Calculated properties

compound  symmetry  theory  result
Cu2GaAlO4  P-3m1  r2SCAN meta-GGA  clamped-ion dielectric permittivity ε(∞) 5.36; ionic contribution to the dielectric constant 4.06; real part of the refractive index 2.32; optical anisotropy Δn 0.334; sub-bandgap reflectance 0.157; clamped-ion polarisability 11.8 Å³ per formula unit
In₅S₅Br  Pmn2₁, orthorhombic  r2SCAN meta-GGA  clamped-ion dielectric permittivity ε(∞) 7.42; ionic contribution to the dielectric constant 18.4; real part of the refractive index 2.72; optical anisotropy Δn 0.093; sub-bandgap reflectance 0.214; clamped-ion polarisability 44.5 Å³ per formula unit
Sr₄P₂Te  Fd3̄m, cubic  r²SCAN and r²SCAN+rVV10  clamped-ion dielectric permittivity ε(∞) 4.74; ionic contribution to the dielectric constant 3.79; real part of the refractive index 2.18; optical anisotropy Δn 0.000; sub-bandgap reflectance 0.137; clamped-ion polarisability 36.4 Å³ per formula unit
Y₃NbO₇  C222₁, orthorhombic  HSE06 hybrid DFT  clamped-ion dielectric permittivity ε(∞) 4.10; real part of the refractive index 2.03; optical anisotropy Δn 0.041; sub-bandgap reflectance 0.115; clamped-ion polarisability 17.8 Å³ per formula unit